TaNbO5 (Amm2) by PBE (remark: doubtful: it includes the strain energy of another functional's geometry) → energy relative to the P2/m ordering -1.846 meV per atom
trigonal VTaTiC₃ (P3m1, #156) by LDA (VWN) → DOS near EF (about ±0.2 eV) 0.337 states/eV per atom